With r2SCAN+rVV10, we obtain for HCl-covered InP(110) (2.0 HCl/nm², initially bare) (1.47 nm² supercell) (remark: from a provisional projection) a bond-averaged Cl-In ICOHP for added Cl atoms with In coordination number 1 of -5.29 eV and a mean chlorine–indium bond order (ICOBI) for added chlorine bound to 1 In of 0.79.
Calculations on an O atom (bonded to 3 Zn; to 1 In and 3 Zn without the defect; 1.82 Å from the defect) at interstitial H (charge -1; as a hydroxyl; nearest metals Zn at 2.6 Å, In at 2.7 Å, In at 2.8 Å, Zn at 2.9 Å and Zn at 2.9 Å) in amorphous In-Zn oxide (In:Zn = 1:3) with r²SCAN (remark: such values missed their lab check; a learned potential made the glass; it may ionize in a larger cell; metals trap two of the electrons, and in HSE06 such forms are almost never as stable as charge +1) yield a NQCC C_Q for ¹⁷O of 2.39 MHz and an electric field gradient asymmetry parameter of 0.17.
With HSE, we obtain for Mn incorporated on the Hf sublattice in monoclinic HfO2 [P21/c, #14] (spin-polarized, total moment 3 μB at charge state 0 and 4 μB at charge state -1) (remark: the host also self-traps holes; such barriers missed their lab check, and real ones can be far lower) a classical hole capture barrier at charge -1 from the configuration coordinate diagram of 0.14 eV and a Marcus activation energy for hole capture by the defect in charge state -1 of 0.08 eV.
Calculations on β-Ga2O3 (C2/m) with F on 1.67% of the O sites (9.5×10²⁰ cm⁻³) (periodic array of neutral dopants, site beside 3 Ga (1 of them tetrahedral), at the undoped r2SCAN lattice, site symmetry m, no spin-orbit coupling) with r²SCAN (remark: the same calculation in HSE06 missed its lab check; another form is close in energy, and other methods may prefer it) yield a calculated ΔE_g on doping (host-like band edges) of -0.059 eV.
With ωB97M-V//r2SCAN+rVV10, we obtain for the reaction Al* + F* + Ga(NMe2)3(g) → Al(NMe2)* + GaF(NMe2)2(g) at a top Al atom (originally bonded to 3 O and 3 F) on fluorinated α-Al2O3 (0001) surface with an F coverage of 15.3 nm⁻² (1.37 nm² supercell) (remark: not checked against measurements) a reaction energy of ligand uptake of 1.17 eV.
With PBEsol on rescaled r2SCAN geometries, we obtain for a free-standing wire, 0.75 nm across and running along [010], of Rh1 Si1 [Pnma, #62] (10 atoms/cell, cell formula Rh5Si5) (remark: functionals differ widely on its moments; its moments gain little, and may vanish with more k-points) a maximum atomic magnetic moment of 0.00 Bohr magnetons.
With r²SCAN, we obtain for an O atom (bonded to 1 In, 1 Ga and 1 Zn; to 1 In, 2 Ga and 1 Zn without the defect; 4.00 Å from the defect) at interstitial H (charge -1; as a hydroxyl; nearest metals Ga at 2.4 Å, In at 2.6 Å, In at 2.7 Å, In at 3.2 Å and In at 3.2 Å) in a-In–Ga–Zn–O with cation ratio In:Ga:Zn = 2:2:1 (remark: such values missed their lab check; a learned potential made the glass; metals trap two of the electrons, and in HSE06 such forms are almost never as stable as charge +1; includes a lasting rearrangement of the glass) a NQCC C_Q for ¹⁷O of -4.20 MHz and an electric field gradient asymmetry parameter of 0.77.
Calculations on H in an interstitial position paired with Cl incorporated on the S sublattice in tungstenite (WS2) [P63/mmc, #194] (2H stacking, cell parameters taken from experiment, defect charge 0) with r²SCAN (remark: such values missed their lab check, which had only other elements) yield an initial-state W 4f core-level binding-energy shift relative to the perfect crystal, averaged over 2 atoms 3.9 Å from the defect center of -0.03 eV, an initial-state S 2p core-level binding-energy shift relative to the perfect crystal, averaged over 2 atoms 4.5 Å from the defect center of -0.15 eV, a S 2p E_B(defective) − E_B(pristine) in the initial-state picture for an atom 4.6 Å from the defect centre of 0.10 eV and an initial-state W 4f core-level binding-energy shift relative to the perfect crystal, averaged over 2 atoms 4.9 Å from the defect center of -0.10 eV.